We ran rev-vdW-DF2 on an ordered monolayer of the phosphonic acid C11H25O4P (R-PO(OH)2 → RPO3H* + ½ H2, R = 11-hydroxyundecyl) on bare (111)-oriented aluminum surface (packing density 3.63 molecules/nm², 1 per supercell) (remark: this kind of calculation missed its lab check) and found that its molecular layer thickness, taken as the vertical distance from the uncoated surface's top atom to the layer's top atom, H not counted is 12.5 Å.
When an ordered monolayer of the phosphonic acid C12H27O3P (R-PO(OH)2 → RPO3* + H2, R = dodecyl) on bare (111)-oriented rhodium surface (packing density 3.22 molecules/nm², 1 per supercell) is calculated with rev-vdW-DF2 (remark: this kind of calculation missed its lab check), the molecular layer thickness, taken as the vertical distance from the uncoated surface's top atom to the layer's top atom, H not counted is 11.8 Å.
We ran rev-vdW-DF2 on an ordered monolayer of the amine C10H6F17N (R-NH2 → RNH2*, R = 1H,1H,2H,2H-perfluorodecyl) on bare (100)-oriented copper surface (packing density 3.16 molecules/nm², 1 per supercell) (remark: this kind of calculation missed its lab check) and found that its molecular layer thickness, taken as the vertical distance from the uncoated surface's top atom to the layer's top atom, H not counted is 12.4 Å.
We ran rev-vdW-DF2 on an ordered monolayer of the amine C6H7N (R-NH2 → RNH2*, R = phenyl) on bare θ-TaN(0001), ending in Ta (4.48 molecules per nm², 2 per cell) (remark: this kind of calculation missed its lab check; a ring has leant over, and binds through its carbons) and found that its molecular layer thickness, taken as the vertical distance from the uncoated surface's top atom to the layer's top atom, H not counted is 4.5 Å.
We ran rev-vdW-DF2 on an ordered monolayer of the carboxylic acid C8H8O2 (R-COOH → RCOO* + ½ H2, R = benzyl) on bare Ru(0001) (3.17 molecules per nm², 1 per cell) (remark: this kind of calculation missed its lab check) and found that its molecular layer thickness, taken as the vertical distance from the uncoated surface's top atom to the layer's top atom, H not counted is 6.3 Å.
We ran rev-vdW-DF2 on an ordered monolayer of the carboxylic acid C11H5F17O2 (R-COOH → RCOO* + H*, R = 1H,1H,2H,2H-perfluorodecyl, H* on a surface anion) on bare wurtzite ZnO(101̄0) (packing density 1.99 molecules/nm², 1 per supercell) (remark: this kind of calculation missed its lab check) and found that its molecular layer thickness, taken as the vertical distance from the uncoated surface's top atom to the layer's top atom, H not counted is 9.3 Å.
We ran rev-vdW-DF2 on an ordered monolayer of the thiol C11H22S (R-SH → RS* + H*, R = undec-10-enyl, H* on a surface anion) on unmodified HfO₂(001) in the monoclinic phase (packing density 2.53 molecules/nm², 2 per supercell) (remark: this kind of calculation missed its lab check; includes a rearrangement of the surface) and found that its molecular layer thickness, taken as the vertical distance from the uncoated surface's top atom to the layer's top atom, H not counted is 7.5 Å.
We ran rev-vdW-DF2 on an ordered monolayer of the phosphonic acid C7H9O3P (R-PO(OH)2 → RPO3H* + H*, R = benzyl, H* on a surface anion) on clean rutile TiO₂(110) (packing density 3.49 molecules/nm², 2 per supercell) (remark: this kind of calculation missed its lab check; sensitive to the slab's thickness; protons moved, so the layer isn't quite the equation's product) and found that its molecular layer thickness, taken as the vertical distance from the uncoated surface's top atom to the layer's top atom, H not counted is 6.2 Å.
When an ordered monolayer of the phosphonic acid C11H25O4P (R-PO(OH)2 → RPO3H* + H*, R = 11-hydroxyundecyl, H* on a surface anion) on bare rutile SnO2(110) (4.66 molecules per nm², 2 per cell) is calculated with rev-vdW-DF2 (remark: this kind of calculation missed its lab check; sensitive to the slab's thickness; not every molecule is bonded to the surface; a proton has passed between the heads, so the equation gives their average form), the molecular layer thickness, taken as the vertical distance from the uncoated surface's top atom to the layer's top atom, H not counted is 15.0 Å.
We ran rev-vdW-DF2 on an ordered monolayer of the phosphonic acid C11H25O4P (R-PO(OH)2 → RPO3H* + ½ H2, R = 11-hydroxyundecyl) on bare Ag(111) (4.63 molecules per nm², 1 per cell) (remark: this kind of calculation missed its lab check) and found that its molecular layer thickness, taken as the vertical distance from the uncoated surface's top atom to the layer's top atom, H not counted is 14.9 Å.
We ran rev-vdW-DF2 on an ordered monolayer of the amine C6H7N (R-NH2 → RNH2*, R = phenyl) on bare α-Al2O3(1-102) (4.11 molecules per nm², 2 per cell) (remark: this kind of calculation missed its lab check) and found that its molecular layer thickness, taken as the vertical distance from the uncoated surface's top atom to the layer's top atom, H not counted is 4.9 Å.
When an ordered monolayer of the phosphonic acid C6H7O3P (R-PO(OH)2 → RPO3H* + ½ H2, R = phenyl) on bare (110)-oriented niobium surface (packing density 5.21 molecules/nm², 2 per supercell) is calculated with rev-vdW-DF2 (remark: this kind of calculation missed its lab check; a packing that reacted further is lower, so the layer may not last), the molecular layer thickness, taken as the vertical distance from the uncoated surface's top atom to the layer's top atom, H not counted is 7.2 Å.
We ran rev-vdW-DF2 on an ordered monolayer of the phosphonic acid C10H6F17O3P (R-PO(OH)2 → RPO3H* + H*, R = 1H,1H,2H,2H-perfluorodecyl, H* on a surface anion) on bare tetragonal SrTiO3(001), SrO-ended (packing density 1.65 molecules/nm², 1 per supercell) (remark: this kind of calculation missed its lab check; protons moved, so the layer isn't quite the equation's product) and found that its molecular layer thickness, taken as the vertical distance from the uncoated surface's top atom to the layer's top atom, H not counted is 8.7 Å.
We ran rev-vdW-DF2 on an ordered monolayer of the sulfonic acid C12H26O3S (R-SO3H → RSO3* + H*, R = dodecyl, H* on a surface anion) on pristine (100) face of MgO (packing density 3.25 molecules/nm², 2 per supercell) (remark: this kind of calculation missed its lab check) and found that its molecular layer thickness, taken as the vertical distance from the uncoated surface's top atom to the layer's top atom, H not counted is 12.1 Å.
When an ordered monolayer of the amine C4H11N (R-NH2 → RNH2*, R = butyl) on bare (111)-oriented iridium surface (packing density 4.49 molecules/nm², 2 per supercell) is calculated with rev-vdW-DF2 (remark: this kind of calculation missed its lab check), the molecular layer thickness, taken as the vertical distance from the uncoated surface's top atom to the layer's top atom, H not counted is 6.5 Å.
We ran rev-vdW-DF2 on an ordered monolayer of the amine C8H19N (R-NH2 → RNH2*, R = octyl) on bare (0001)-oriented rhenium surface (packing density 4.36 molecules/nm², 2 per supercell) (remark: this kind of calculation missed its lab check) and found that its molecular layer thickness, taken as the vertical distance from the uncoated surface's top atom to the layer's top atom, H not counted is 10.1 Å.